1. RbLiBr₂ (#71), (100)-oriented surface, 10.7 Å thick: MACE-MPA-0+D3(BJ) (machine-learned potential) surface energy σ 0.36 J m⁻²
2. L12 Pt₃Al: r2SCAN meta-GGA ν (Hill average) 0.321, longitudinal wave velocity of the polycrystalline aggregate 4.721 km s⁻¹, transverse acoustic velocity vT in polycrystalline form 2.425 km s⁻¹, elastic-constant Debye temperature TD 329.9 K
3. HgGa₂Po₄ (#82), Pb_Ga (site 1 of 2), on 1 of 10 sublattice sites: r2SCAN meta-GGA theoretical largest spacing between adjacent energy levels near the Fermi level 0.328 eV, theoretical electronic gap between occupied and empty levels 0.000 eV
4. HfZr2S4Se2 (P-3m1), Br substituting for Se, 1 in 8: DFT-LDA (remark: doubtful) total magnetic moment per cell 0.001 Bohr magnetons, highest spin magnetic moment among all atomic sites 0.000 Bohr magnetons
5. Sr₄Cu₃Ga (#25), V_Sr⁰ (next to 6 Cu, 1 Ga and 6 Sr), 32-atom supercell, elemental reference states: HSE06 hybrid DFT (remark: doubtful: it includes the strain energy of another functional's geometry) formation energy E_f 1.45 eV
6. beta-Sr₂SiO₄ (#14): BLYP (remark: doubtful: it includes the strain energy of another functional's geometry) ΔHf -3.25 eV/atom; vs experiment: formation enthalpy = -2329 kJ/mol (monoclinic)
7. BaB₂GeO₆ (#148): HSE06 hybrid DFT theoretical largest spacing between adjacent energy levels near the Fermi level 6.138 eV, theoretical electronic gap between occupied and empty levels 6.138 eV
8. Ag₂CuGa₂ (#107): GGA-PBEsol (remark: doubtful: it relaxed to a cell whose proportions differ from the given one's by over 8%) DOS within ~0.4 eV of EF 0.308 states/eV per atom